[DFT (r2SCAN)] MnPt3Si4Sr2 (space group P-4m2, No. 115): shear modulus = 51.0 GPa, Young's modulus = 133 GPa, Poisson ratio = 0.30, density = 8.35 g/cm³, hydrostatic bulk modulus = 111 GPa, universal anisotropy index = 0.49
[r2SCAN+rVV10] As4AtKO6 (space group P6/mmm, No. 191): field gradient Vzz (At) = 12.4 ×10²¹ V/m², field gradient's asymmetry (At) = 0.00
[DFT (r2SCAN)] Ag2Pd3Zn (space group Cmmm, No. 65): states at the Fermi level per eV per atom of its element (Pd 4d) = 0.14, states at the Fermi level per eV per atom of its element (Ag 4d) = 0.049, states at the Fermi level per eV per atom of its element (Zn 3d) = 0.006
[DFT (r2SCAN)] Co4Al3Si (space group P4/mmm): magnetisation = 0.21 T, spin polarisation at Fermi level = 54 %
[DFT (r2SCAN)] Mg2Rh4SnGe (space group P4/mmm): bulk modulus = 174 GPa
[DFT (r2SCAN)] Sc3Au2Ga3 (space group Cmcm): unscreened plasma energy of free electrons = 3.16 eV, least unscreened plasma energy over polarisations = 2.54 eV, lowest plasmon = 13.77 eV, plasmonic quality −ε1/ε2 at 633 nm = 0.06, sunlight absorbed by an opaque piece = 44 %, daylight through a 10 nm film = 31 %
[DFT (r2SCAN)] Ca4N4Ta (space group P-1, No. 2): shear modulus = 39.1 GPa, Young's modulus = 103 GPa, Poisson ratio = 0.32, density = 4.44 g/cm³, hydrostatic bulk modulus = 91.3 GPa, universal anisotropy index = 3.0
[DFT (r2SCAN)] AuPd2Sr6 (space group P-31m, No. 162): width of hyperbolic range = 0.00 eV, mean interband ε2 from 800 to 2500 nm = 31
[r2SCAN+U] FeMoO7V (space group P-1, No. 2): bulk modulus = 77 GPa
[DFT (r2SCAN)] N3Ti4Zn3Zr2 (space group C2/c, No. 15): resistivity times mean free path along worst axis = 32.3 ×10⁻¹⁶ Ω m², spin polarisation of current = -1 %
[r2SCAN+rVV10] InLa6Te5 (space group C2/m, No. 12): mean Bader charge (La) = 1.50 e, mean Bader charge (In) = -1.82 e, mean Bader charge (Te) = -1.43 e
[r2SCAN+rVV10] MnTe10Ti5 (space group P-1, No. 2): plasma frequency = 2.04 eV, rms Fermi velocity = 2.87 ×10⁵ m/s, resistivity times mean free path = 38.6 ×10⁻¹⁶ Ω m², lowest plasma frequency = 0.99 eV, highest plasma frequency = 2.41 eV, resistivity times mean free path along best axis = 28.4 ×10⁻¹⁶ Ω m²
[r2SCAN+U] Na3Fe2SbO6 (space group C2/m): electrons per atom (filled shells, O 2p) = 5.2, band centre from the valence band top (filled shells, O 2p) = -3.80 eV
[DFT (r2SCAN)] B2Co2Y (space group C2/c, No. 15): plasma frequency = 1.02 eV, rms Fermi velocity = 1.52 ×10⁵ m/s, resistivity times mean free path = 78.2 ×10⁻¹⁶ Ω m², lowest plasma frequency = 0.76 eV, highest plasma frequency = 1.20 eV, resistivity times mean free path along best axis = 57.6 ×10⁻¹⁶ Ω m²
[DFT (r2SCAN)] Zr2TiNi2Pd2As4 (space group Pm): nearest neighbours (Ni–As) = 2.31 Å, nearest neighbours (Pd–As) = 2.52 Å, nearest neighbours (Ti–As) = 2.65 Å, nearest neighbours (Zr–As) = 2.67 Å
[DFT (r2SCAN)] Sc4CoRh3 (space group P4/mmm) (remark: metallic, and in good metals electrons carry most of the heat): bulk over shear modulus = 2.15, longitudinal sound speed = 5.60 km/s, transverse sound speed = 3.00 km/s, mean sound speed = 3.35 km/s, Debye temperature = 394 K, minimum lattice thermal conductivity = 1.0 W/(m K)